{"compound": "bixbyite In2O3", "space_group": "Ia-3", "system": "vanadium (V, which isn't a vacancy) on In's site, charge 0, spin 1, on the In site with 6 O at a mean 2.19 Å, about C2 symmetry, nucleus: In with 6 O at 2.16 to 2.21 Å, 3.34 Å from the atom with the most spin, mean of 2 alike", "method": "DD-PBE0 on HSE06 geometries", "remark": "the isotropic part lacks core polarization", "isotropic ¹¹⁵In hyperfine coupling a [MHz]": 54.5, "axial ¹¹⁵In hyperfine coupling b (A∥ = a + 2b) [MHz]": 0.89}